Computed values

Within r²SCAN, tetragonal Fe3Ge (space group I4/mmm) is found to have an average Bader charge of Fe of 0.14 e and an average Bader charge of Ge of -0.42 e.

Within r²SCAN, rhombohedral CaLa2Ag9 (space group R-3m) is found to have a plasma energy ħω_p of 3.24 eV, a root mean square (RMS) electron velocity on the Fermi surface of 3.78 ×10⁵ m/s, a bulk resistivity × electron mean free path of 19.5 ×10⁻¹⁶ Ω m², a minimum plasma frequency of 2.63 eV, an ω_p,max of 3.51 eV and a ρλ along the most favorable axis of 16.6 ×10⁻¹⁶ Ω m².